* gas-phase reaction AsCl2(NiPr2) → AsCl2 + NiPr2: a collision-limit estimate on CCSD(T)//PBE0-D3(BJ) (remark: not checked against measurements) common logarithm of an upper bound on the high-pressure-limit rate constant in s⁻¹ at 200 °C -7.5, common logarithm of an upper bound on the high-pressure-limit rate constant in s⁻¹ at 300 °C -2.7, common logarithm of an upper bound on the high-pressure-limit rate constant in s⁻¹ at 400 °C 0.7
* the reaction Mo(NH3)I* → Mo(NH2)I* + H* on Mo/N-terminated β-Mo2N(001): rev-vdW-DF2 d<sub>TS</sub>(N-H), breaking bond 1.33 Å, absolute value of the transition-state imaginary frequency, frozen slab 1131 cm⁻¹, net Bader charge on the adsorbate in the activated complex -0.32 e, E<sub>ZPE</sub>(TS) − E<sub>ZPE</sub>(IS) -0.17 eV
* gaseous Si(NH3), name: amminesilicon: ωB97X-D3(BJ) d(Si–N) 2.097 Å
* gas-phase dissociation HfI(NMe2)2⁺ → HfI(NMe2)⁺ + NMe2: ωB97M-V//ωB97X-D3(BJ) (remark: not checked against measurements) dissociation energy at 0 K 4.53 eV